{"formula": "Mn₃Cu₄Ge₂", "case": "(101̄0)-oriented film, ≈12-Å-thick layer with the outermost Cu substituted by Ni, indices in the ordered crystal's lattice basis", "xc": "GGA-PBEsol", "work function [eV]": 4.55}
{"formula": "Ti₄CoSn", "sg": "#124", "case": "Al(Sn) center, 1 out of 4", "xc": "GGA-PBEsol", "density of states within about 0.4 eV of the Fermi level [states/eV per atom]": 1.339}
{"formula": "ZrAu₂Al₂", "sg": "#129", "xc": "r²SCAN", "calculated band gap [eV]": 0.00}
{"formula": "Co2AlSi2", "sg": "P-3m1", "case": "Na substituting for Si, 16.7% Na", "xc": "HSE", "density of states within about 0.4 eV of the Fermi level [states/eV per atom]": 0.362}